the reaction AlH3(N(CH3)3)* → AlH3* + N(CH3)3* on Ir(111) precovered with 11.6 Al per nm², 1.03 nm² cell; harmonic transition-state theory on rev-vdW-DF2 (remark: this method missed its lab check on clean surfaces' barriers; the barrier may be too high, as the path starts above the reactants' lowest state; the saddle has no imaginary mode on a rigid slab; the search may have missed a lower arrangement of the layer; may be too fast, as any rise to the separated fragments isn't counted); log10 of the reactive sticking coefficient at 300 °C 0.0
reaction O2* → 2 O* on Ru(0001) precovered with 1.3 dmbd per nm², 1.59 nm² cell, dmbd: 2,3-dimethylbutadiene; harmonic transition-state theory on rev-vdW-DF2 (remark: this method missed its lab check on clean surfaces' barriers; any barrier to entering the layer is left out); log10 of the probability of reaction per impinging gas molecule at 300 °C, provided the layer does not block it 0.0
splitting of surface-bound N2H4 into 2 surface-bound NH2 fragments on molybdenum(110) with a pre-existing oxygen coverage of 10.7 atoms per nm², surface cell area 1.12 nm²; harmonic transition-state theory on RPBE//rev-vdW-DF2 (remark: the layer has a lower arrangement that the search missed; any barrier to entering the layer is left out); log10 of the probability of reaction per impinging gas molecule at 300 °C, provided the layer does not block it -3.5
dissociation of adsorbed HCOOH into adsorbed HCOO and H on CO-precovered Rh(111) (6.0 CO per nm²), A = 1.01 nm²; harmonic transition-state theory on rev-vdW-DF2 (remark: this method missed its lab check on clean surfaces' barriers; any barrier to entering the layer is left out); log10 of the probability of reaction per impinging gas molecule at 300 °C, provided the layer does not block it -0.1